Simulation summary

tetragonal Zr3Pt4As4 (I-42m); GGA-PBEsol; θD from elastic constants: 252.4 K
trigonal LaBiCu2O4 (P-3m1); HSE06 hybrid DFT; V/N: 18 Å3/atom
monoclinic Ru2Co3Ni (Pm), pressure: 1.5 GPa; r2SCAN meta-GGA; unit-cell parameter a: 6.044 Å; unit-cell parameter b: 2.592 Å; c lattice constant: 9.296 Å; crystal density: 10.32 g/cm3; avg. NN distance rNN: 2.476 Å; shortest Ni nearest-neighbour distance: 2.457 Å
Mo3NbCN2 (Imm2); r2SCAN meta-GGA; electronic DOS in a window of about ±0.2 eV centered on the Fermi energy: 0.478 states/eV per atom
tetragonal Cs2UO4 (I4/mmm); GGA-PBEsol; V/N: 20 Å3/atom
Sn2SeTe, freestanding sheet, isotropic in-plane strain of -1%; HSE06 hybrid DFT; calculated Eg (direct): 1.182 eV; hole effective mass mh* harmonically averaged over directions: 0.158 m_0; E_strain: 1.698 meV per atom; average in-plane stress (tensile positive): -0.521 N/m
Heusler FeCo2Ge (Fm-3m), -3% biaxial strain in the (110) plane, other dimensions held; SOGGA (remark: doubtful: the average over energy may be far from the value at the Fermi level itself, and can even change the other way); electronic DOS in a window of about ±0.2 eV centered on the Fermi energy: 1.227 states/eV per atom
Ti2SnPtS8 (P2/m); rev-vdW-DF2; V/N: 20 Å3/atom
orthorhombic CH3SiNO (Pnma), biaxially strained by +2% in the (001) plane; RS-DDH; calculated VBM–CBM gap: 9.4 eV
Ir2Te (P63/mmc), on the lattice of Pt2Te; GGA-PBEsol; electronic DOS in a window of about ±0.2 eV centered on the Fermi energy: 1.260 states/eV per atom
orthorhombic BaLa2O4 (Cmcm); r2SCAN meta-GGA; V/N: 18 Å3/atom
Cs2SrSe2O8 (R-3m); HSE06 hybrid DFT; calculated Eg (direct): 6.119 eV